Calculated properties

Compound, Space group, Case, Functional, Result
MnFe3Ni2, "P4mm, No. 99", -, PBEsol, density of states within about 0.4 eV of the Fermi level 1.220 states/eV per atom; spin polarisation near the Fermi level -35.22 %; elastic constant C11 197.1 GPa; elastic constant C12 201.9 GPa; elastic constant C13 159.9 GPa; elastic constant C33 202.5 GPa
CuTiGe, "I4/mmm, No. 139", "point defect Al_Ge, 1 out of 18", LDA, density of states within about 0.4 eV of the Fermi level 0.463 states/eV per atom